Compound; Space group; Method; Remark; MgTe–MgS mixing energy (F-43m endmembers as reference) [meV atom⁻¹]
Mg3Te2S; Cc, monoclinic; r²SCAN+D4; doubtful: it includes the strain energy of another functional's geometry; 25.30